Computed values

formula, space group, case, functional, remark, result
InPd3Nb12, Pmmm, "neutral Pd vacancy (site 1 of 2), 32-atom cell", rev-vdW-DF2, -, density of states within about 0.4 eV of the Fermi level 1.117 states/eV per atom
FeIr2, C2/m, "(100) surface, 4.7 Å film", MACE-MPA-0 (machine-learned potential), not the ground state, surface energy 2.80 J/m2
CdHg2STe2, Cmc21, -, HSE06, -, energy of formation -0.39 eV/atom
SrNiSi2, R3m, -, PET-OMat-S (machine-learned potential), -, elastic constant C44 39.47 GPa; Poisson's ratio (Hill average) 0.270; longitudinal speed of sound in a polycrystal 5.604 km/s; transverse speed of sound in a polycrystal 3.146 km/s; elastic Debye temperature 387.1 K
Ga4InNAs4, R3m, "neutral N vacancy, 40-atom cell", r2SCAN, "doubtful: the moment doesn't fit the electron count, so bands are partly filled on this k-mesh", net spin moment of the cell 0.773 μB; largest spin moment on one atom 0.025 μB
ScAl2N3, P3m1, "neutral Sc vacancy (site 2 of 2), 48-atom cell", HSE06, doubtful, net spin moment of the cell 3 μB
WZrPdSe6, -, two-dimensional crystal, LDA, -, density of states within about 0.4 eV of the Fermi level 0.290 states/eV per atom
VTi2O6, Pnnm, "(100) surface plane, 7.0 Å film", r2SCAN, -, surface energy 0.99 J/m2
Cr2Se2ClI, Pmm2, -, rVV10, -, largest spin moment on one atom 2.919 μB
Co4ZrMg, F-43m, "neutral Co vacancy, 24-atom cell", HSE06, -, density of states within about 0.4 eV of the Fermi level 0.312 states/eV per atom; spin polarisation near the Fermi level 21.28 %; largest spin moment on one atom 1.920 μB
Cd2NaCsSb2, P-3m1, "(11-20) surface plane, 7.3 Å film", HSE06, -, theoretical band gap 0.55 eV
K4Na2AsBi, P-6m2, "Se on the As site, 1 in 4", HSE06, -, largest spin moment on one atom 0.011 μB